DFT results

| Compound | System | Functional | Remark | ¹⁷O NMR quadrupolar coupling parameter C_Q [MHz] |
|---|---|---|---|---|
| amorphous InGaZnO4 (cooled at 270 K/ps) | O atom (bonded to 1 In, 1 Ga and 2 Zn; 3.57 Å from the defect) at interstitial H (charge -1; as a hydroxyl; nearest metals Ga at 2.3 Å, Ga at 2.3 Å, Zn at 2.4 Å, Zn at 2.5 Å and In at 3.2 Å) | HSE06 on r2SCAN geometries | such values missed their lab check; a learned potential made the glass; metals trap two of the electrons, and in HSE06 such forms are almost never as stable as charge +1; includes a lasting rearrangement of the glass | 1.77 |